DFT results

We ran DFT (LDA) on AlInYN3 (space group P3m1) and found that its mean electron effective mass is 0.42 electron masses.
When Mo2TaNb (space group Fm-3m) (cell parameters taken from NbWMo2) is calculated with DFT-PBE, the density of states within about 0.2 eV of the Fermi level is 0.585 states/eV per atom and the mean Fermi velocity is 8.030 10⁵ m/s.